We ran GFN1-xTB (tight binding) on h-BN (P6_3/mmc) (uniaxial strain ∥ [11-20]: -1%) and found that its calculated VBM–CBM gap is 3.4 eV. Experimentally, unstrained BN (hexagonal, P63/mmc) has a band gap of 5.9 eV (direct).

We ran PBE on VSi3C4 (P3m1) and found that its mean atomic volume is 11 Å^3/atom.

We ran LAK on a sheet of Ga4Se3S (remark: doubtful) and found that its hole conductivity effective mass (directional harmonic mean) is 2.942 m_0.

We ran PET-OMat-S (machine-learned potential) on BaScSiH (P-6m2) (remark: without LO-TO splitting) and found that its top zone-centre optical mode is 746 cm-1.

We ran r²SCAN on Ga3As2Sb (P3m1) (remark: without LO-TO splitting) and found that its top zone-centre optical mode is 261 cm-1.

We ran rev-vdW-DF2 on SnMoSe4 (P2/m) and found that its mean atomic volume is 23 Å^3/atom.

We ran PET-OMat-S (machine-learned potential) on W2CoSi (F-43m) and found that its formation energy per atom is 0.1 eV per atom.

When FePtPdNi (Pmmm) is calculated with PBE, the net spin moment is 1.2 μ_B/atom.